Simulation summary

Formula  Space group  System  Theory  Remark  Result
TiCo4Cu3  I4/mmm  on the lattice of TiCo4Al3  r2SCAN meta-GGA  doubtful  net magnetic moment 0.60 μB per atom
orthorhombic YNi2GeAs  Fmm2  -  DFT (PBEsol)  -  lattice constant a 5.626 Å; lattice constant b 5.630 Å; lattice constant c 9.801 Å; density 7.571 g/cm³; mean distance to the nearest neighbour 2.471 Å; mean distance from As to its 5 nearest neighbours 2.362 Å
orthorhombic La2Al3Ge  Pmm2  -  SevenNet-0 (machine-learned potential)  -  formation energy -0.62 eV per atom
tetragonal Hf2FeCoAl8  I4/mmm  -  MS0  -  calculated band gap 0.00 eV